r2SCAN+rVV10 predicts that a (101)-oriented In2SbAs surface in P41212, No. 92 has a specific surface energy of 0.52 J m-2.
HSE06 hybrid DFT predicts that Cu2GeTe2S in Imm2, No. 44 has a theoretical energy band gap of 0.00 eV.
r2SCAN meta-GGA gives ZrFe3 in R-3m, No. 166 a formation energy of -0.14 eV per atom.
r2SCAN+U+rVV10 gives a (021)-oriented CsMoTcO7 surface in Pma2, No. 28 (remark: perhaps lowered by a distortion) a specific surface energy of 0.17 J m-2.